Relaxed structures from a DFT study of a neutral B atom on Al's site in clean AlAs(110)

They can include metastable forms and reference structures, such as a clean host or a free molecule. Learned potentials proposed many of the starting structures, and made any amorphous part.

A slab (Al53As54BH12), relaxed in r2SCAN+rVV10 with the first 24 atoms held:
120
Lattice="12.0183 0 0 0 11.331 0 0 0 30" pbc="T T F"
H 0 0.912 6
H 4.006 0.912 6
H 8.012 0.912 6
H 2.003 3.366 6.041
H 6.009 3.366 6.041
H 10.015 3.366 6.041
H 0 6.578 6
H 4.006 6.578 6
H 8.012 6.578 6
H 2.003 9.031 6.041
H 6.009 9.031 6.041
H 10.015 9.031 6.041
Al 0 0 7.29
Al 4.006 0 7.29
Al 8.012 0 7.29
As 2.003 4.249 7.29
As 6.009 4.249 7.29
As 10.015 4.249 7.29
Al 0 5.665 7.29
Al 4.006 5.665 7.29
Al 8.012 5.665 7.29
As 2.003 9.915 7.29
As 6.009 9.915 7.29
As 10.015 9.915 7.29
As 0 1.34 9.325
As 4.006 1.34 9.324
As 8.012 1.34 9.325
Al 2.003 2.753 9.255
Al 6.009 2.753 9.255
Al 10.015 2.753 9.257
As 0 7.006 9.324
As 4.006 7.006 9.326
As 8.013 7.006 9.324
Al 2.003 8.419 9.258
Al 6.009 8.419 9.258
Al 10.015 8.42 9.257
As 2.003 4.17 11.269
As 6.009 4.17 11.269
As 10.015 4.166 11.274
Al -0.001 5.583 11.307
Al 4.006 5.585 11.313
Al 8.013 5.583 11.307
As 2.003 9.833 11.275
As 6.009 9.833 11.275
As 10.015 9.836 11.273
Al 0.001 11.25 11.312
Al 4.006 11.248 11.308
Al 8.012 11.25 11.312
As 0.002 1.339 13.307
As 4.006 1.34 13.299
As 8.01 1.339 13.307
Al 2.003 2.757 13.28
Al 6.009 2.757 13.28
Al 10.015 2.753 13.288
As 4.006 7.004 13.311
As 8.014 7.004 13.299
As 12.017 7.004 13.299
Al 2.002 8.419 13.288
Al 6.01 8.419 13.288
Al 10.015 8.421 13.285
As 2.002 4.175 15.285
As 6.01 4.175 15.285
As 10.015 4.161 15.301
Al 4.006 5.59 15.313
Al 8.018 5.587 15.296
Al 12.013 5.587 15.296
As 2.004 9.831 15.299
As 6.008 9.831 15.299
As 10.015 9.837 15.293
Al 0.001 11.249 15.303
Al 4.006 11.248 15.292
Al 8.011 11.249 15.303
As 0.006 1.335 17.303
As 4.006 1.339 17.283
As 8.006 1.335 17.303
Al 10.015 2.749 17.317
Al 2.003 2.756 17.287
Al 6.009 2.756 17.287
As 4.006 7.011 17.319
As 8.019 7.018 17.285
As 12.012 7.018 17.285
Al 2.001 8.426 17.317
Al 6.011 8.426 17.317
Al 10.015 8.448 17.32
As 1.997 4.156 19.292
As 6.015 4.156 19.292
As 10.015 4.156 19.327
Al 4.006 5.564 19.298
Al 8.016 5.591 19.267
Al 12.015 5.591 19.267
As 10.015 9.869 19.335
Al 4.006 11.236 19.265
Al 0.026 11.272 19.318
Al 7.986 11.272 19.318
As 2.014 9.8 19.352
As 5.998 9.8 19.352
As 4.006 1.33 21.271
As 0.025 1.405 21.335
As 7.987 1.405 21.335
As 8.027 7.055 21.257
As 12.003 7.055 21.257
Al 2.061 2.81 21.363
Al 5.951 2.81 21.362
Al 10.015 2.806 21.413
As 4.006 6.891 21.41
Al 2.024 8.4 21.422
Al 5.989 8.4 21.422
Al 10.015 8.484 21.388
B 4.006 5.259 22.634
Al 0.074 5.218 22.809
Al 7.938 5.218 22.809
Al 4.006 10.827 22.846
Al 0.013 10.848 22.852
Al 8 10.848 22.852
As 2.32 4.27 23.337
As 5.692 4.27 23.337
As 10.015 4.081 23.512
As 2.005 9.667 23.534
As 6.007 9.667 23.534
As 10.015 9.699 23.525

A slab (Al53As54BH12), relaxed in r2SCAN+rVV10 with the first 24 atoms held:
120
Lattice="12.0183 0 0 0 11.331 0 0 0 30" pbc="T T F"
H 0 0.912 6
H 4.006 0.912 6
H 8.012 0.912 6
H 2.003 3.366 6.041
H 6.009 3.366 6.041
H 10.015 3.366 6.041
H 0 6.578 6
H 4.006 6.578 6
H 8.012 6.578 6
H 2.003 9.031 6.041
H 6.009 9.031 6.041
H 10.015 9.031 6.041
Al 0 0 7.29
Al 4.006 0 7.29
Al 8.012 0 7.29
As 2.003 4.249 7.29
As 6.009 4.249 7.29
As 10.015 4.249 7.29
Al 0 5.665 7.29
Al 4.006 5.665 7.29
Al 8.012 5.665 7.29
As 2.003 9.915 7.29
As 6.009 9.915 7.29
As 10.015 9.915 7.29
As 0 1.342 9.322
As 4.006 1.342 9.322
As 8.012 1.34 9.324
Al 2.003 2.755 9.26
Al 6.01 2.754 9.256
Al 10.015 2.754 9.256
As 0 7.004 9.326
As 4.006 7.004 9.326
As 8.012 7.006 9.325
Al 2.003 8.418 9.256
Al 6.009 8.419 9.257
Al 10.016 8.419 9.257
As 2.003 4.168 11.281
As 6.01 4.168 11.272
As 10.014 4.168 11.272
Al 0 5.583 11.312
Al 4.006 5.582 11.312
Al 8.012 5.584 11.31
As 2.003 9.835 11.271
As 6.008 9.834 11.273
As 10.017 9.834 11.273
Al 8.012 11.248 11.308
Al 0 11.251 11.305
Al 4.006 11.251 11.305
As -0.001 1.342 13.296
As 4.007 1.342 13.296
As 8.012 1.332 13.304
Al 2.003 2.756 13.298
Al 6.013 2.755 13.285
Al 10.012 2.755 13.285
As 0.001 7.004 13.306
As 4.005 7.004 13.306
As 8.012 7.007 13.302
Al 2.003 8.42 13.282
Al 6.008 8.419 13.286
Al 10.017 8.419 13.286
As 2.003 4.17 15.315
As 6.013 4.178 15.29
As 10.012 4.178 15.29
Al 0.001 5.586 15.305
Al 4.005 5.586 15.304
Al 8.012 5.601 15.307
As 2.003 9.831 15.292
As 6.003 9.824 15.301
As 10.021 9.824 15.301
Al -0.001 11.247 15.283
Al 4.007 11.247 15.283
Al 8.012 11.24 15.299
As 4.01 1.348 17.264
As 12.015 1.348 17.264
As 8.012 1.351 17.278
Al 2.003 2.753 17.329
Al 6.01 2.77 17.3
Al 10.014 2.77 17.3
As 0.017 6.982 17.32
As 3.989 6.982 17.32
As 8.012 7.036 17.301
Al 2.003 8.417 17.303
Al 5.987 8.429 17.329
Al 10.037 8.429 17.329
As 6.015 4.187 19.309
As 10.01 4.187 19.309
Al 0.033 5.555 19.322
Al 3.973 5.555 19.322
Al 8.012 5.629 19.296
As 2.003 9.819 19.312
As 5.991 9.855 19.333
As 10.034 9.855 19.333
Al 0.03 11.288 19.267
Al 3.977 11.288 19.267
Al 8.012 11.266 19.268
As 2.003 4.02 19.454
As 8.012 1.419 21.24
As 0.212 1.521 21.196
As 3.794 1.521 21.196
B 2.003 2.738 21.192
As 0.003 7.037 21.314
As 4.003 7.037 21.314
As 8.012 7.069 21.319
Al 5.946 2.803 21.356
Al 10.078 2.803 21.356
Al 2.003 8.469 21.401
Al 5.993 8.49 21.407
Al 10.031 8.49 21.407
Al 0.007 5.09 22.747
Al 4 5.09 22.747
Al 8.013 5.178 22.832
Al 8.013 10.923 22.803
Al 0.076 10.992 22.771
Al 3.931 10.992 22.771
As 2.003 3.731 23.073
As 6.008 4.003 23.505
As 10.017 4.002 23.505
As 2.003 9.746 23.505
As 5.957 9.839 23.463
As 10.068 9.839 23.463

A slab (Al53As54BH12), relaxed in r2SCAN+rVV10 with the first 24 atoms held:
120
Lattice="12.0183 0 0 0 11.331 0 0 0 30" pbc="T T F"
H 0 0.912 6
H 4.006 0.912 6
H 8.012 0.912 6
H 2.003 3.366 6.041
H 6.009 3.366 6.041
H 10.015 3.366 6.041
H 0 6.578 6
H 4.006 6.578 6
H 8.012 6.578 6
H 2.003 9.031 6.041
H 6.009 9.031 6.041
H 10.015 9.031 6.041
Al 0 0 7.29
Al 4.006 0 7.29
Al 8.012 0 7.29
As 2.003 4.249 7.29
As 6.009 4.249 7.29
As 10.015 4.249 7.29
Al 0 5.665 7.29
Al 4.006 5.665 7.29
Al 8.012 5.665 7.29
As 2.003 9.915 7.29
As 6.009 9.915 7.29
As 10.015 9.915 7.29
As 0.002 1.341 9.324
As 4.006 1.342 9.322
As 8.01 1.341 9.324
Al 2.004 2.756 9.256
Al 6.008 2.756 9.256
Al 10.015 2.752 9.256
As -0.001 7.005 9.323
As 4.006 7.001 9.334
As 8.013 7.005 9.323
Al 2.004 8.416 9.256
Al 6.008 8.416 9.256
Al 10.015 8.418 9.255
As 2.003 4.172 11.271
As 6.01 4.172 11.271
As 10.015 4.16 11.276
Al 4.006 5.587 11.332
Al 8.017 5.584 11.308
Al 12.014 5.584 11.308
As 2.005 9.832 11.271
As 6.007 9.832 11.271
As 10.015 9.839 11.267
Al 0.003 11.248 11.307
Al 4.006 11.248 11.302
Al 8.009 11.248 11.307
As 0.008 1.328 13.306
As 4.006 1.334 13.295
As 8.004 1.328 13.306
Al 10.015 2.74 13.287
Al 2.004 2.751 13.275
Al 6.008 2.751 13.275
As 4.006 7.005 13.341
As 8.017 7.017 13.293
As 12.013 7.017 13.293
Al 2.005 8.421 13.285
Al 6.007 8.421 13.285
Al 10.015 8.441 13.288
As 2.001 4.177 15.271
As 6.011 4.177 15.271
As 10.015 4.173 15.279
Al 4.006 5.578 15.347
Al 8.014 5.591 15.28
Al 12.016 5.591 15.28
As 2.021 9.802 15.314
As 5.991 9.802 15.314
As 10.015 9.87 15.297
Al 4.006 11.241 15.287
Al 0.029 11.258 15.319
Al 7.984 11.258 15.319
As 0.032 1.4 17.29
As 4.006 1.353 17.263
As 7.981 1.4 17.29
Al 2.051 2.826 17.313
Al 5.962 2.826 17.313
Al 10.015 2.775 17.297
As 8.02 7.017 17.268
As 12.011 7.017 17.268
Al 2.037 8.367 17.325
Al 5.975 8.367 17.325
Al 10.015 8.444 17.292
As 4.006 6.848 17.474
B 4.006 5.601 19.223
Al 4.006 11.267 19.249
As 10.015 4.176 19.306
As 2.225 4.336 19.278
As 5.787 4.336 19.278
Al 0.05 5.599 19.251
Al 7.963 5.599 19.251
As 2.002 9.84 19.279
As 6.011 9.84 19.28
As 10.015 9.859 19.296
Al 0.007 11.284 19.253
Al 8.005 11.284 19.253
As 4.006 6.877 20.962
As 0.041 1.423 21.242
As 7.972 1.423 21.242
As 8.021 7.036 21.249
As 12.01 7.036 21.249
As 4.006 1.371 21.261
Al 2.057 2.868 21.324
Al 5.956 2.868 21.324
Al 2.043 8.387 21.277
Al 5.969 8.387 21.277
Al 10.015 2.799 21.374
Al 10.015 8.472 21.353
Al 4.006 5.195 22.732
Al -0.001 5.194 22.812
Al 8.014 5.194 22.812
Al 4.006 10.816 22.776
Al 0.042 10.851 22.753
Al 7.97 10.851 22.753
As 2.022 9.613 23.419
As 5.99 9.614 23.419
As 10.015 9.755 23.448
As 10.015 4.033 23.506
As 2.019 4.053 23.487
As 5.994 4.053 23.487

A slab (Al53As54BH12), relaxed in r2SCAN+rVV10 with the first 24 atoms held:
120
Lattice="12.0183 0 0 0 11.331 0 0 0 30" pbc="T T F"
H 0 0.912 6
H 4.006 0.912 6
H 8.012 0.912 6
H 2.003 3.366 6.041
H 6.009 3.366 6.041
H 10.015 3.366 6.041
H 0 6.578 6
H 4.006 6.578 6
H 8.012 6.578 6
H 2.003 9.031 6.041
H 6.009 9.031 6.041
H 10.015 9.031 6.041
Al 0 0 7.29
Al 4.006 0 7.29
Al 8.012 0 7.29
As 2.003 4.249 7.29
As 6.009 4.249 7.29
As 10.015 4.249 7.29
Al 0 5.665 7.29
Al 4.006 5.665 7.29
Al 8.012 5.665 7.29
As 2.003 9.915 7.29
As 6.009 9.915 7.29
As 10.015 9.915 7.29
As 0 1.345 9.322
As 4.006 1.345 9.322
As 8.012 1.334 9.327
Al 2.003 2.76 9.276
Al 6.013 2.754 9.256
Al 10.012 2.754 9.256
As 0.002 7.003 9.324
As 4.004 7.003 9.324
As 8.012 7.011 9.319
Al 2.003 8.417 9.252
Al 6.006 8.418 9.255
Al 10.018 8.418 9.255
As 2.003 4.166 11.315
As 6.014 4.18 11.264
As 10.011 4.18 11.264
Al 0.003 5.583 11.31
Al 4.003 5.583 11.31
Al 8.012 5.604 11.311
As 2.003 9.829 11.267
As 6 9.824 11.276
As 10.025 9.824 11.276
Al 0.003 11.247 11.3
Al 4.003 11.247 11.3
Al 8.012 11.234 11.308
As -0.001 1.347 13.281
As 4.007 1.347 13.281
As 8.012 1.344 13.283
Al 2.003 2.75 13.345
Al 6.011 2.759 13.267
Al 10.014 2.759 13.267
As 0.019 6.973 13.322
As 3.987 6.973 13.322
As 8.012 7.042 13.301
Al 2.003 8.412 13.275
Al 5.979 8.428 13.304
Al 10.045 8.428 13.304
As 6.014 4.178 15.268
As 10.01 4.177 15.268
Al 0.034 5.53 15.318
Al 3.973 5.53 15.318
Al 8.012 5.6 15.274
As 2.003 9.844 15.269
As 5.977 9.891 15.291
As 10.048 9.891 15.291
Al 0.048 11.318 15.308
Al 3.958 11.318 15.308
Al 8.012 11.265 15.281
As 2.003 4.016 15.492
As 8.012 1.376 17.257
As 0.223 1.519 17.254
As 3.784 1.519 17.254
B 2.003 2.767 17.26
Al 5.953 2.772 17.273
Al 10.072 2.772 17.273
As 4.008 7.019 17.251
As 8.012 7.035 17.253
As 12.016 7.019 17.251
Al 2.003 8.431 17.274
Al 6.004 8.445 17.269
Al 10.021 8.445 17.269
As 2.003 3.999 19.037
Al 0.032 5.527 19.177
Al 3.974 5.528 19.177
Al 8.012 5.597 19.226
As 5.979 9.886 19.247
As 10.046 9.886 19.247
Al 0.046 11.325 19.201
Al 3.96 11.325 19.201
Al 8.012 11.277 19.233
As 6.014 4.159 19.289
As 10.01 4.159 19.288
As 2.003 9.84 19.281
As 4.013 1.361 21.247
As 12.012 1.361 21.247
Al 2.003 2.768 21.229
As 0.018 7.006 21.174
As 3.988 7.006 21.174
As 8.012 7.067 21.204
As 8.012 1.359 21.262
Al 2.003 8.444 21.332
Al 5.981 8.463 21.293
Al 10.044 8.463 21.293
Al 6.013 2.789 21.361
Al 10.012 2.789 21.361
Al 4.015 5.187 22.754
Al 8.013 5.223 22.774
Al 12.01 5.187 22.754
Al 0.006 10.83 22.787
Al 4 10.83 22.787
Al 8.012 10.811 22.785
As 2.003 4.006 23.354
As 6.017 4.052 23.473
As 10.008 4.052 23.473
As 5.998 9.649 23.451
As 10.027 9.649 23.451
As 2.003 9.659 23.47

A slab (Al53As54BH12), relaxed in r2SCAN+rVV10 with the first 24 atoms held:
120
Lattice="12.0183 0 0 0 11.331 0 0 0 30" pbc="T T F"
H 0 0.912 6
H 4.006 0.912 6
H 8.012 0.912 6
H 2.003 3.366 6.041
H 6.009 3.366 6.041
H 10.015 3.366 6.041
H 0 6.578 6
H 4.006 6.578 6
H 8.012 6.578 6
H 2.003 9.031 6.041
H 6.009 9.031 6.041
H 10.015 9.031 6.041
Al 0 0 7.29
Al 4.006 0 7.29
Al 8.012 0 7.29
As 2.003 4.249 7.29
As 6.009 4.249 7.29
As 10.015 4.249 7.29
Al 0 5.665 7.29
Al 4.006 5.665 7.29
Al 8.012 5.665 7.29
As 2.003 9.915 7.29
As 6.009 9.915 7.29
As 10.015 9.915 7.29
Al 6.01 2.756 9.248
Al 10.015 2.756 9.248
Al 2.003 8.411 9.247
As 8.012 1.347 9.312
As 0.003 1.354 9.307
As 4.004 1.354 9.307
Al 2.003 2.764 9.301
As 0.021 6.973 9.343
As 3.986 6.973 9.343
As 8.012 7.037 9.317
Al 5.982 8.426 9.269
Al 10.042 8.426 9.269
As 6.015 4.181 11.249
As 10.01 4.181 11.249
As 2.003 9.843 11.246
Al 0.033 5.531 11.331
Al 3.973 5.531 11.331
Al 8.012 5.603 11.286
As 5.975 9.888 11.265
As 10.049 9.888 11.265
Al 0.05 11.316 11.317
Al 3.957 11.316 11.317
Al 8.012 11.259 11.292
As 2.003 4.018 11.47
B 2.003 2.764 13.243
Al 5.954 2.768 13.248
Al 10.07 2.768 13.248
Al 2.003 8.427 13.249
Al 6.002 8.443 13.246
Al 10.022 8.443 13.246
As 8.012 1.369 13.263
As 0.222 1.516 13.261
As 3.784 1.516 13.261
As 4.008 7.018 13.264
As 8.012 7.037 13.264
As 12.017 7.018 13.264
As 2.003 4.015 15.011
As 6.015 4.178 15.249
As 10.01 4.178 15.248
Al 0.033 5.529 15.196
Al 3.973 5.529 15.196
Al 8.012 5.601 15.243
As 2.003 9.847 15.248
As 5.976 9.894 15.22
As 10.048 9.894 15.22
Al 0.049 11.322 15.211
Al 3.957 11.322 15.211
Al 8.012 11.267 15.241
As 8.012 1.349 17.237
As -0.001 1.353 17.236
As 4.007 1.353 17.236
Al 2.003 2.756 17.163
As 0.019 6.978 17.19
As 3.987 6.978 17.19
As 8.012 7.047 17.214
Al 2.003 8.418 17.244
Al 5.98 8.435 17.211
Al 10.045 8.435 17.211
Al 6.011 2.766 17.255
Al 10.014 2.766 17.255
As 2.003 4.16 19.195
Al 0.002 5.592 19.201
Al 4.004 5.592 19.201
Al 8.012 5.614 19.206
As 6.001 9.812 19.248
As 10.024 9.812 19.248
Al 0.001 11.25 19.212
Al 4.005 11.25 19.212
Al 8.012 11.239 19.208
As 6.014 4.172 19.263
As 10.01 4.172 19.263
As 2.003 9.817 19.261
As 4.008 1.365 21.212
As 8.012 1.354 21.216
As 12.016 1.365 21.212
As 0.002 7.026 21.214
As 4.004 7.026 21.214
As 8.012 7.032 21.226
Al 2.003 2.786 21.278
Al 6.014 2.786 21.327
Al 10.011 2.787 21.327
Al 2.003 8.45 21.334
Al 6.006 8.45 21.326
Al 10.019 8.45 21.326
Al 4.01 5.173 22.765
Al 8.012 5.178 22.778
Al 12.015 5.173 22.765
Al 8.012 10.843 22.779
Al 0.002 10.852 22.776
Al 4.004 10.852 22.776
As 2.003 4.003 23.417
As 6.01 4.013 23.46
As 10.015 4.013 23.46
As 2.003 9.687 23.461
As 6.005 9.684 23.456
As 10.019 9.684 23.456
